HISS run on AuCuRb2Te2, (100)-cut slab, about 8 Å thick (on the ordered crystal's own axes), with K for the outermost Rb finished: E_vac − E_VBM = 4.65 eV
optB88-vdW run on AgSe2Y (P-3m1), (11-20) facet, 8.0 Å film finished: E_vac − E_VBM = 5.56 eV
DFT (PBEsol) run on Cl6HgPdTl2 (C2/m), (100) facet, 10.3 Å film finished: E_vac − E_VBM = 5.99 eV
HSE06 hybrid DFT run on MoO4Ta (I41md), (110) facet, 9.7 Å film finished: E_vac − E_VBM = 5.47 eV
HSEsol run on N3ScY2 (P-3m1), (11-20) facet, 6.7 Å film finished: E_vac − E_VBM = 3.54 eV
DFT (PBEsol) run on ordered InP0.5As0.25Sb0.25 (P3m1), (11-20) facet, 4.3 Å film finished: E_vac − E_VBM = 5.34 eV
rMS-RPBEl run on Ag2SSe2Sn (Cmc21), (010) facet, 3.6 Å film finished: E_vac − E_VBM = 5.12 eV
HSE06 hybrid DFT run on Ag2HgSe3SiTe (Cm), (010) facet, 16.7 Å film finished: E_vac − E_VBM = 6.10 eV
DFT-LDA run on Bi5SbSe3Te6, neutral vacant Te site (Va_Te) (site 5 of 6) in a sheet, 30-atom cell (remark: doubtful) finished: E_vac − E_VBM = 4.97 eV
MGGAC run on I2Pb (P3m1), two-dimensional structure, 3 layers finished: E_vac − E_VBM = 6.72 eV
r2SCAN meta-GGA run on BaO4Te (P21/c), (001) facet, 13.5 Å film finished: E_vac − E_VBM = 5.55 eV
DFT (PBEsol) run on CuGe2O7Sr2 (P-421m), (100) facet, 4.1 Å film finished: E_vac − E_VBM = 4.94 eV